DFT results

the reaction Ti(CH3)(NH3)Cp2* → Ti(CH3)Cp2* + NH3* on N/Ti-terminated TiN(100) was studied in rev-vdW-DF2, where its breaking Ti-N bond distance at the TS equals 2.54 Å, its magnitude of the imaginary frequency at the transition state in the rigid-slab approximation equals 350 cm-1, its net adsorbate charge at the transition state from Bader analysis equals -0.02 e and its E_ZPE(TS) − E_ZPE(IS) equals -0.06 eV.